DFT results

DFT-r2SCAN gives HfCoRuSn [F-43m, #216] a Co–Sn nearest-neighbor distance of 2.75 Å, a Hf–Co nearest-neighbor distance of 2.75 Å and a Hf–Ru nearest-neighbor distance of 2.75 Å.